LDA predicts that cubic cesium tin bromide (Cs2SnBr6) [No. 225] has a ν_VRH of 0.280, a longitudinal sound speed in the polycrystalline material of 2.544 km/s, a transverse sound velocity vt of the polycrystalline aggregate of 1.406 km/s and a Debye temperature from elastic constants of 146.3 K.

PBEsol predicts that BaSrZr2O6 [Fm-3m] has a ν_VRH of 0.254, a longitudinal sound speed in the polycrystalline material of 7.086 km/s, a transverse sound velocity vt of the polycrystalline aggregate of 4.069 km/s and a Debye temperature from elastic constants of 553.6 K.

rSCAN predicts that AlN [Fm-3m] has a ν_VRH of 0.165, a longitudinal sound speed in the polycrystalline material of 12.05 km/s, a transverse sound velocity vt of the polycrystalline aggregate of 7.632 km/s and a Debye temperature from elastic constants of 1238 K. Experimentally, AlN (P63mc) has a longitudinal speed of sound of 10.45 km/s (ceramic, sintered, 4-6 um grains, 1-2% voids). Experimentally, AlN (hexagonal, P63mc) has a Poisson's ratio of 0.25 (ceramic). Experimentally, AlN (wurtzite, P63mc) has a transverse speed of sound of 6333 m/s and a Debye temperature of 1150 K.

LDA predicts that zinc-blende CdSe [F-43m] has a ν_VRH of 0.366, a longitudinal sound speed in the polycrystalline material of 3.678 km/s, a transverse sound velocity vt of the polycrystalline aggregate of 1.690 km/s and a Debye temperature from elastic constants of 187.8 K. In experiments on CdSe (P63mc), the Poisson's ratio is 0.37, the longitudinal speed of sound is 3.63 km/s, the transverse speed of sound is 1.59 km/s and the Debye temperature is 181 K.